DFT results

Crystal	Symmetry	System	Theory	Result
Cr3Si-type Mo3Sn	-	-	r²SCAN	α²F-weighted log-average phonon energy from r2SCAN 20.6 meV; defect-free London length λ_L with the r2SCAN functional 45 nm; r2SCAN superconducting coherence length in the clean limit 422 nm; superconducting gap variation over the Fermi surface (r2SCAN) 39 %; twice the first moment of the Eliashberg function α²F(ω) in r2SCAN 237 meV²
LiAsTe2	R-3m	-	r²SCAN	volume 26 Å³/atom
BeHI	Pna21	-	r2SCAN+rVV10	volume 19 Å³/atom
YAuZn	Pnma	wavelength: 633, thickness: 10	GGA-PBEsol	smallest principal plasma frequency ħω_p 3.22 eV; middle principal plasma frequency normalised by the highest 0.93; spectral reflectance at 633 nm 63 %; localised surface plasmon Q factor (−ε_1/ε_2) for 633 nm light 0.70; CIELAB lightness 78; CIELAB a* 6